DFT results

When a (001) slab of rock salt PbTe (Fm-3m) (16.1 Å slab) is calculated with DFT-PBEsol, the EA is 3.83 eV. In the lab, PbTe (Fm-3m) shows an electron affinity of 4.6 eV.